With MS2, we obtain for interstitial O in Nb3B2 in P4/mbm a volume that one added O atom takes up of 7.5 Å³.

With r²SCAN, we obtain for an interstitial O atom (O_i) in niobium monoboride in Pnma a volume that one added O atom takes up of 9.8 Å³.

Calculations on an O self-interstitial (O_i) in TiFe2Ba3O8 in P4/mmm with r²SCAN+U yield a volume that one added O atom takes up of 1.2 Å³, a change of the cell's net moment with one O atom added of 0.00 μB and a size of the change of volume on adding one O atom of 1.2 Å³.

Calculations on an O self-interstitial (O_i) in W7Cs16O29 in P1 with r²SCAN yield a volume that one added O atom takes up of -6.6 Å³ and a change of the cell's net moment with one O atom added of 0.00 μB.